Relaxed structures from a DFT study of Si at the Σ5 (210)[001] symmetric tilt grain boundary in fcc Al

They can include metastable forms and reference structures, such as a clean host or a free molecule. Learned potentials proposed many of the starting structures, and made any amorphous part.

A bicrystal and its third vector (Al159Si), relaxed in r2SCAN:
160
Lattice="9.9866 4.4662 0.0041 0 8.9323 0.0083 -0.0002 0.0275 29.6649" pbc="T T T"
Al 2 0.928 0
Al 1.998 3.575 1.276
Al 5.995 3.576 1.268
Al 0.002 8.043 1.271
Al 3.996 8.042 1.276
Al 7.993 8.041 1.276
Al 0.002 1.779 1.981
Al 1.999 6.245 1.98
Al 5.995 6.245 1.982
Al 3.996 10.711 1.982
Al 7.992 10.711 1.98
Al 0.002 4.477 2.921
Al 3.997 4.475 2.924
Al 7.992 4.475 2.924
Al 1.999 8.941 2.932
Al 5.995 8.941 2.924
Al 1.999 2.662 3.864
Al 0.002 7.129 3.861
Al 3.996 7.128 3.863
Al 7.992 7.128 3.864
Al 5.995 11.595 3.863
Al 0.002 0.896 4.724
Al 1.999 5.362 4.725
Al 5.994 5.362 4.725
Al 3.997 9.828 4.725
Al 7.992 9.828 4.725
Al 0.002 3.572 5.629
Al 3.997 3.572 5.62
Al 1.999 8.039 5.629
Al 5.995 8.038 5.628
Al 7.993 12.505 5.629
Al 2 1.779 6.528
Al 0.002 6.247 6.524
Al 3.997 6.245 6.527
Al 7.992 6.245 6.528
Al 5.995 10.711 6.527
Al 1.999 4.459 7.432
Al 5.995 4.46 7.428
Al 0.002 8.929 7.44
Al 3.997 8.926 7.428
Al 7.992 8.925 7.432
Al 0.002 2.674 8.331
Al 3.997 2.673 8.322
Al 1.999 7.142 8.332
Al 5.994 7.139 8.33
Al 7.992 11.608 8.332
Al 0.002 5.344 9.229
Al 3.995 5.346 9.23
Al 7.993 5.346 9.233
Al 1.998 9.812 9.242
Al 5.996 9.812 9.23
Al 1.999 3.551 10.142
Al 5.997 3.556 10.125
Al 0.002 8.021 10.132
Al 3.994 8.022 10.133
Al 7.992 8.017 10.142
Al 0.002 1.793 10.989
Al 1.994 6.26 10.996
Al 6.002 6.253 10.99
Al 3.989 10.72 10.99
Al 7.997 10.726 10.996
Al 0.002 4.445 11.933
Al 3.992 4.433 11.921
Al 8.006 4.444 11.933
Al 1.986 8.91 11.941
Al 5.999 8.899 11.929
Al 1.964 2.651 12.91
Al 3.999 7.135 12.857
Al 8.027 7.117 12.91
Al 0.002 7.164 12.903
Al 5.992 11.601 12.858
Si 0.002 0.857 13.493
Al 2.002 5.342 13.568
Al 5.994 5.34 13.561
Al 3.997 9.806 13.561
Al 7.989 9.808 13.568
Al 3.997 3.544 14.824
Al 2.041 7.996 14.841
Al 5.994 8.01 14.832
Al 7.95 12.462 14.841
Al 0.002 3.616 14.859
Al 0.002 0.946 15.979
Al 2.009 5.394 16.111
Al 5.987 5.388 16.103
Al 4.003 9.854 16.103
Al 7.982 9.86 16.111
Al 1.988 2.719 16.782
Al 5.988 2.721 16.809
Al 0.002 7.209 16.762
Al 4.003 7.187 16.818
Al 8.002 7.185 16.782
Al 0.002 4.506 17.745
Al 3.994 4.488 17.743
Al 8.009 4.505 17.707
Al 1.981 8.971 17.715
Al 5.996 8.954 17.751
Al 0.002 1.839 18.65
Al 3.99 1.838 18.674
Al 1.995 6.315 18.679
Al 6 6.304 18.682
Al 7.995 10.781 18.679
Al 1.997 3.606 19.537
Al 6 3.61 19.53
Al 0.002 8.078 19.52
Al 3.991 8.076 19.538
Al 7.993 8.072 19.537
Al 1.995 0.93 20.436
Al 0.002 5.4 20.438
Al 3.995 5.398 20.442
Al 7.995 5.396 20.436
Al 5.995 9.865 20.442
Al 0.002 2.723 21.331
Al 3.997 2.725 21.333
Al 1.997 7.193 21.34
Al 5.993 7.191 21.341
Al 7.993 11.659 21.34
Al 0.002 0.043 22.239
Al 1.999 4.509 22.241
Al 5.995 4.512 22.24
Al 3.995 8.978 22.24
Al 7.992 8.975 22.241
Al 1.998 1.832 23.14
Al 0.002 6.297 23.139
Al 3.995 6.296 23.144
Al 7.993 6.298 23.14
Al 5.995 10.762 23.144
Al 0.002 3.623 24.039
Al 3.996 3.624 24.035
Al 7.992 3.624 24.033
Al 1.998 8.09 24.041
Al 5.995 8.09 24.043
Al 0.002 0.948 24.945
Al 1.998 5.414 24.948
Al 5.995 5.415 24.947
Al 3.995 9.881 24.947
Al 7.992 9.88 24.948
Al 1.999 2.715 25.806
Al 5.995 2.715 25.799
Al 0.002 7.18 25.805
Al 3.995 7.181 25.807
Al 7.991 7.181 25.806
Al 0.002 4.527 26.742
Al 3.997 4.526 26.747
Al 7.992 4.528 26.746
Al 5.993 8.992 26.747
Al 1.998 8.994 26.754
Al 0.002 1.83 27.687
Al 3.997 1.831 27.68
Al 1.999 6.297 27.689
Al 5.993 6.297 27.688
Al 7.992 10.763 27.689
Al 1.999 3.626 28.393
Al 5.996 3.63 28.386
Al 0.002 8.096 28.39
Al 3.994 8.096 28.394
Al 7.992 8.092 28.393
Al 0.002 5.419 29.665
Al 3.995 5.424 29.667
Al 7.992 5.421 29.665
Al 5.996 9.89 29.667

A bicrystal and its third vector (Al63Si), relaxed in r2SCAN:
64
Lattice="5.992 -4.4662 0.0017 1.9973 4.4662 0.0048 0.0241 0.0213 29.3857" pbc="T T T"
Al 1.994 0.935 0.002
Al 3.998 -0.9 1.269
Al 1.999 3.564 1.274
Al 5.993 -2.699 1.97
Al 3.997 1.769 1.966
Al 2.002 -0.002 2.899
Al 5.996 -0.004 2.901
Al 4.001 -1.82 3.833
Al 2.003 2.648 3.84
Al 5.999 -3.587 4.692
Al 4.001 0.879 4.69
Al 2.005 -0.904 5.582
Al 6 -0.904 5.589
Al 4.005 -2.701 6.477
Al 2.007 1.767 6.482
Al 4.006 -0.021 7.377
Al 2.007 4.448 7.383
Al 6.001 -1.806 8.27
Al 4.007 2.66 8.268
Al 2.014 0.857 9.17
Al 6.003 0.859 9.173
Al 4.009 -0.932 10.071
Al 2.013 3.533 10.066
Al 6.015 -2.693 10.909
Al 4.004 1.775 10.911
Al 1.997 -0.06 11.858
Al 6.019 -0.049 11.851
Al 4.051 -1.846 12.798
Al 1.981 2.65 12.839
Si 6.012 -3.638 13.371
Al 4.006 0.855 13.436
Al 2.065 -0.936 14.686
Al 5.994 -0.864 14.712
Al 6.031 -3.496 15.84
Al 4.043 0.946 15.958
Al 4.047 -1.726 16.618
Al 2.029 2.755 16.568
Al 2.02 0.053 17.52
Al 6.053 0.059 17.543
Al 6.04 -2.605 18.466
Al 4.032 1.87 18.488
Al 4.037 -0.833 19.324
Al 2.04 3.628 19.326
Al 2.039 0.945 20.221
Al 6.036 0.945 20.225
Al 6.033 -1.728 21.114
Al 4.035 2.742 21.123
Al 0.04 0.057 22.014
Al 4.037 0.057 22.016
Al 4.039 -2.624 22.909
Al 2.039 1.843 22.91
Al 2.038 -0.829 23.806
Al 6.034 -0.831 23.811
Al 6.034 -3.514 24.708
Al 4.035 0.954 24.706
Al 4.035 -1.748 25.552
Al 2.038 2.719 25.556
Al 2.038 0.066 26.497
Al 6.033 0.065 26.495
Al 6.033 -2.634 27.435
Al 4.035 1.831 27.431
Al 4.035 -0.839 28.117
Al 2.037 3.627 28.121
Al 6.011 0.953 29.387
